{"formula": "tetragonal CsLaNb2O7", "sg": "P4/mmm", "xc": "r2SCANh", "computed direct gap Eg^dir [eV]": 3.17, "calculated density [g/cc]": 5.51, "decomposition energy (negative if stable) [meV/atom]": 8}
{"formula": "calciborite (CaB2O4)", "sg": "Pccn", "xc": "an optimally tuned hybrid (PBE-based)", "computed difference between the minimum direct gap and the fundamental gap with the optimally tuned hybrid functional [eV]": 0.00, "tuned fraction of short-range exact exchange [%]": 35.9, "spread of the WF selected for tuning [Å²]": 0.85}
{"formula": "orthorhombic Sr2NiH5", "sg": "Pmn21", "xc": "DFT-r2SCAN", "decomposition energy (negative if stable) [meV/atom]": 15}
{"formula": "triclinic P4TeS4", "sg": "P-1", "xc": "r2SCAN+D4", "volume [Å^3/atom]": 26.4}
{"formula": "MgFe2O4", "sg": "R3m", "xc": "DFT-r2SCAN", "largest atomic magnetic moment [μ_B]": 3.85, "saturation magnetization [T]": 0.00, "magnetic energy difference ΔE = E_other − EFM (lowest-energy other order) [meV per magnetic atom]": -260, "experiment": "MgFe2O4 (spinel, Fd-3m): ordered moment = 2.48 μB (for Fe, Fe3+ on octahedral B site, 14 mol% Mg on A sites, neutron diffraction), saturation magnetisation = 0.14 T"}
{"formula": "K3LuCl6", "sg": "R3", "xc": "DFT-PBE", "volume [Å^3/atom]": 33.3}
{"formula": "MgMoTeO6", "sg": "P21212", "xc": "DFT-r2SCAN", "calculated density [g/cc]": 4.80, "decomposition energy (negative if stable) [meV/atom]": 6, "cohesive energy [eV atom⁻¹]": 4.96}
{"formula": "Er3Cu4Sn4", "sg": "Immm", "xc": "DFT-PBE", "modulus of elasticity in shear [GPa]": 37.9, "elastic modulus [GPa]": 99}
{"formula": "orthorhombic Co4H", "sg": "Ibam", "xc": "DFT-r2SCAN", "volume [Å^3/atom]": 9.2}
{"formula": "tetragonal RbCrF5", "sg": "P4/m", "xc": "r2SCAN+U", "volume [Å^3/atom]": 16.5}
{"formula": "orthorhombic calcium metatantalate", "sg": "Pmc21", "xc": "DFT-PBE", "net magnetization [Bohr magnetons per atom]": 0.00}
{"formula": "rhombohedral Ti5InC4", "sg": "R3m", "xc": "DFT-r2SCAN", "modulus of elasticity in shear [GPa]": 137, "elastic modulus [GPa]": 329}
{"formula": "orthorhombic CsAlAs2S5", "sg": "C2221", "xc": "r2SCAN+rVV10", "calculated density [g/cc]": 2.87, "decomposition energy (negative if stable) [meV/atom]": 29, "cohesive energy [eV atom⁻¹]": 3.65}
{"formula": "rhombohedral Ni2FeSbO6", "sg": "R3", "xc": "r2SCAN+U", "net magnetization [Bohr magnetons per atom]": 0.10}
{"formula": "ScAlAc2O6", "sg": "Fm-3m", "xc": "DFT-PBE", "volume [Å^3/atom]": 12.8}
{"formula": "tetragonal MnCuGa4", "sg": "P42/mmc", "xc": "DFT-r2SCAN", "volume [Å^3/atom]": 15.6}